DFT results

r2SCAN+rVV10 predicts that Rh3 cluster on Al(111) (lowest-energy structure found, surface reactions included) (remark: this method missed its lab check; it reacts with the surface, and a lower structure may well be missing) has a binding energy per atom relative to isolated adatoms (positive = bound) of 0.63 eV. rev-vdW-DF2 gives Pd3 cluster adsorbed on monolayer MoTe₂ (most stable cluster geometry obtained, surface reaction not included) (remark: the same calculation in r2SCAN+rVV10 missed its lab check; a much lower form may have been missed; rests on an intact structure that is metastable against reacting with the surface) a binding energy per atom relative to isolated adatoms (positive = bound) of 0.14 eV, a binding energy of one atom to the rest of the adsorbed cluster, relative to an isolated adatom (positive if bound) of 0.54 eV, an energy per atom relative to the bulk metal of 1.37 eV and an Eb = (E_slab + n E_atom − E_cluster/slab)/n of 2.66 eV. PBEsol gives a 2-atom Ni nanocluster on β-Si₃N₄(101̄0) whose surface holds 4.5 NH₂ and 4.5 NH per nm² (most stable cluster geometry obtained, surface reaction not included) (remark: the same calculation in r2SCAN+rVV10 missed its lab check; may include a change of the surface itself; an atom lies within the surface; rests on an intact structure that is metastable against reacting with the surface) a binding energy per atom relative to isolated adatoms (positive = bound) of 0.21 eV, a binding energy of one atom to the rest of the adsorbed cluster, relative to an isolated adatom (positive if bound) of 0.42 eV, an energy per atom relative to the bulk metal of 2.66 eV and an Eb = (E_slab + n E_atom − E_cluster/slab)/n of 2.80 eV. r2SCAN+rVV10 gives Nb_4 on clean MgO(100) (most stable cluster geometry obtained, surface reaction not included) (remark: this method missed its lab check) a binding energy per atom relative to isolated adatoms (positive = bound) of 2.44 eV, a binding energy of one atom to the rest of the adsorbed cluster, relative to an isolated adatom (positive if bound) of 4.26 eV, an energy per atom relative to the bulk metal of 2.66 eV, an Eb = (E_slab + n E_atom − E_cluster/slab)/n of 4.10 eV and a dissociation energy into adsorbed 2-atom and 2-atom clusters of 3.61 eV. r2SCAN+rVV10 gives a 3-atom Fe cluster on Cu(100) (lowest form found, unreacted with the surface) (remark: this method missed its lab check) a binding energy per atom relative to isolated adatoms (positive = bound) of 0.49 eV, a binding energy of one atom to the rest of the adsorbed cluster, relative to an isolated adatom (positive if bound) of 0.86 eV, an energy per atom relative to the bulk metal of 1.22 eV and an Eb = (E_slab + n E_atom − E_cluster/slab)/n of 3.67 eV. r2SCAN+rVV10 predicts that Ni_4 on hydroxylated m-HfO₂(1̄11) (2.3 terminal and 2.3 bridging OH groups per nm²) (most stable cluster geometry obtained, surface reaction not included) (remark: this method missed its lab check) has a binding energy per atom relative to isolated adatoms (positive = bound) of 0.35 eV, an energy per atom relative to the bulk metal of 1.75 eV, an Eb = (E_slab + n E_atom − E_cluster/slab)/n of 3.10 eV and a dissociation energy into adsorbed 2-atom and 2-atom clusters of 1.20 eV. r2SCAN+rVV10 gives a 6-atom Ni cluster on bare cubic TaN(100), distorted (lowest form found, unreacted with the surface) (remark: this method missed its lab check; rests on an intact structure that is metastable against reacting with the surface; the slab's magnetism may be an artefact; a soft, vacancy-free slab, unlike the real crystal; the flat form isn't level) a binding energy per atom relative to isolated adatoms (positive = bound) of 0.63 eV and a binding energy of one atom to the rest of the adsorbed cluster, relative to an isolated adatom (positive if bound) of 0.97 eV. r2SCAN+rVV10 gives Mg_6 on clean β-Mo₂N(001) (most stable cluster geometry obtained, surface reaction not included) (remark: this method missed its lab check; a larger cell may hold a lower, longer shape; the slab's magnetism may be an artefact) a binding energy per atom relative to isolated adatoms (positive = bound) of 0.37 eV, a binding energy of one atom to the rest of the adsorbed cluster, relative to an isolated adatom (positive if bound) of 0.35 eV, an energy per atom relative to the bulk metal of -0.42 eV, an Eb = (E_slab + n E_atom − E_cluster/slab)/n of 2.24 eV, a dissociation energy into adsorbed 4-atom and 2-atom clusters of 0.35 eV and a dissociation energy into adsorbed 3-atom and 3-atom clusters of 0.72 eV. PBEsol gives a cluster of 4 cobalt atoms on the bare La₂O₃(0001) surface, hexagonal polymorph (most stable cluster geometry obtained, surface reaction not included) (remark: the same calculation in r2SCAN+rVV10 missed its lab check) a binding energy per atom relative to isolated adatoms (positive = bound) of 2.09 eV, a binding energy of one atom to the rest of the adsorbed cluster, relative to an isolated adatom (positive if bound) of 2.67 eV, an energy per atom relative to the bulk metal of 2.00 eV, an Eb = (E_slab + n E_atom − E_cluster/slab)/n of 3.82 eV and a dissociation energy into adsorbed 2-atom and 2-atom clusters of 3.04 eV. rev-vdW-DF2 gives Nb_4 supported on CH₃-passivated Si(111), every top-layer Si atom capped by a single CH₃ (most stable cluster geometry obtained, surface reaction not included) (remark: the same calculation in r2SCAN+rVV10 missed its lab check; an atom lies within the surface; includes the cost of raising sunken adatoms to the surface; rests on an intact structure that is metastable against reacting with the surface) a binding energy per atom relative to isolated adatoms (positive = bound) of 0.77 eV and a binding energy of one atom to the rest of the adsorbed cluster, relative to an isolated adatom (positive if bound) of 2.36 eV. RPBE gives Pt_3 on clean TiC(100) (most stable cluster geometry obtained, surface reaction not included) (remark: the same calculation in r2SCAN+rVV10 missed its lab check) a binding energy per atom relative to isolated adatoms (positive = bound) of 0.37 eV, a binding energy of one atom to the rest of the adsorbed cluster, relative to an isolated adatom (positive if bound) of 0.68 eV, an energy per atom relative to the bulk metal of 0.53 eV and an Eb = (E_slab + n E_atom − E_cluster/slab)/n of 4.30 eV. r2SCAN+rVV10 gives 3-atom Pd cluster on clean Ge(100), p(2×2) asymmetric-dimer reconstruction (lowest-energy structure found, surface reactions included) (remark: this method missed its lab check; an atom lies within the surface; the lowest form lies wholly beneath the top layer; it reacts with the surface, and a lower structure may well be missing) a binding energy per atom relative to isolated adatoms (positive = bound) of -0.08 eV and an Eb = (E_slab + n E_atom − E_cluster/slab)/n of 4.40 eV. r2SCAN+rVV10 gives a 4-atom Mn cluster on clean TiSi₂(001) in the C54 structure (most stable cluster geometry obtained, surface reaction not included) (remark: this method missed its lab check; rests on an intact structure that is metastable against reacting with the surface; its magnetic state differs between methods; the thin slab distorts; the surface is metastable, as it has a lower form) a binding energy per atom relative to isolated adatoms (positive = bound) of 0.49 eV, a binding energy of one atom to the rest of the adsorbed cluster, relative to an isolated adatom (positive if bound) of 0.46 eV, an Eb = (E_slab + n E_atom − E_cluster/slab)/n of 2.98 eV and a dissociation energy into adsorbed 2-atom and 2-atom clusters of 0.51 eV. RPBE gives In4 cluster on Rh(111) (most stable cluster geometry obtained, surface reaction not included) (remark: the same calculation in r2SCAN+rVV10 missed its lab check) a binding energy per atom relative to isolated adatoms (positive = bound) of 0.01 eV, a binding energy of one atom to the rest of the adsorbed cluster, relative to an isolated adatom (positive if bound) of 0.04 eV, an Eb = (E_slab + n E_atom − E_cluster/slab)/n of 2.89 eV and a dissociation energy into adsorbed 2-atom and 2-atom clusters of 0.04 eV. PBEsol predicts that Sn2 cluster adsorbed on monolayer WS₂ (most stable cluster geometry obtained, surface reaction not included) (remark: the same calculation in r2SCAN+rVV10 missed its lab check) has a binding energy per atom relative to isolated adatoms (positive = bound) of 0.97 eV and a binding energy of one atom to the rest of the adsorbed cluster, relative to an isolated adatom (positive if bound) of 1.94 eV. PBEsol predicts that a 2-atom Sn cluster on bare RuO2(110) (lowest form found, unreacted with the surface) (remark: the same calculation in r2SCAN+rVV10 missed its lab check; the slab's magnetism may be an artefact) has a binding energy per atom relative to isolated adatoms (positive = bound) of 0.02 eV and a binding energy of one atom to the rest of the adsorbed cluster, relative to an isolated adatom (positive if bound) of 0.03 eV.